{"compound": "HfTa2WC4", "space_group": "R3m", "method": "MACE-MPA-0 (machine-learned potential)", "remark": "without LO-TO splitting", "highest Γ-point phonon frequency [cm^-1]": 667}
{"compound": "CdHgZn2Se4", "space_group": "P3m1", "method": "Stillinger-Weber (force field)", "remark": "without LO-TO splitting", "highest Γ-point phonon frequency [cm^-1]": 321}
{"compound": "WTiO4", "space_group": "Cmmm", "method": "PBE", "remark": "without LO-TO splitting", "highest Γ-point phonon frequency [cm^-1]": 644}
{"compound": "alpha-Li3N", "method": "PBE", "remark": "without LO-TO splitting", "highest Γ-point phonon frequency [cm^-1]": 671}
{"compound": "Ta3Al5", "space_group": "Pmmm", "method": "PET-OMAD-S (machine-learned potential)", "remark": "without LO-TO splitting", "highest Γ-point phonon frequency [cm^-1]": 357}
{"compound": "AlB2-type TaB2", "system": "+3.38% shear strain between [11-20] and [1-100]", "method": "PBE", "remark": "without LO-TO splitting", "highest Γ-point phonon frequency [cm^-1]": 831}
{"compound": "LaSc", "space_group": "P4/mmm", "system": "+2% biaxial strain in the (001) plane, other dimensions held", "method": "PBEsol", "remark": "without LO-TO splitting", "highest Γ-point phonon frequency [cm^-1]": 159}
{"compound": "LaZn", "space_group": "Pm-3m", "method": "LDA", "remark": "without LO-TO splitting", "highest Γ-point phonon frequency [cm^-1]": 126}
{"compound": "tetragonal PbTiO3", "space_group": "P4mm", "system": "+3% biaxial strain in the (110) plane", "method": "PBEsol", "remark": "without LO-TO splitting", "highest Γ-point phonon frequency [cm^-1]": 692, "experiment": "unstrained PbTiO3 (tetragonal, P4mm): highest zone-centre phonon = 794 cm⁻¹ (single crystal, A1(LO3) mode, Raman)"}
{"compound": "PbSiGe2", "space_group": "P2", "method": "PET-OMat-S (machine-learned potential)", "remark": "without LO-TO splitting", "highest Γ-point phonon frequency [cm^-1]": 256}
{"compound": "GaAl7As8", "space_group": "P-4m2", "method": "PBEsol", "remark": "without LO-TO splitting", "highest Γ-point phonon frequency [cm^-1]": 378}
{"compound": "Y3InGaN5", "space_group": "R3m", "method": "SevenNet-l3i5 (machine-learned potential)", "remark": "without LO-TO splitting", "highest Γ-point phonon frequency [cm^-1]": 582}